DFT results

Q: What does r2SCAN+rVV10 give for a Ru atom (bonded to 7 C, and to 3 Pd of the surface) of intact adsorbed Ru(EtCp)2 on bare Pd(111) (coverage 0.95 per nm²) (remark: partly dissociated, with a bond stretched by over 18%)?
A: The shortest bond length Ru-C is 2.14 Å, the longest bond length Ru-C is 2.35 Å, the shortest bond length Ru-Pd (to the surface) is 2.50 Å, the longest bond length Ru-Pd (to the surface) is 2.97 Å and the height above the adsorbate-free surface's top heavy atom is 2.2 Å.

Q: What does r2SCAN+rVV10 give for a Ru atom (in C5H5Ru; bonded to 5 C, and to O and 2 Pt of the surface) of the adsorbed product of the step RuCp2 → Ru(C5H5)* + C5H5* on Pt(111), with a quarter layer of O in fcc hollows (2×2) (coverage 0.94 per nm²) (remark: the program warned about the relaxation's electronic state; the product may have lower forms)?
A: The shortest bond length Ru-C is 2.14 Å, the longest bond length Ru-C is 2.31 Å, the bond length Ru-O (to the surface) is 1.80 Å, the shortest bond length Ru-Pt (to the surface) is 2.66 Å, the longest bond length Ru-Pt (to the surface) is 2.75 Å and the height above the adsorbate-free surface's top heavy atom is 1.1 Å.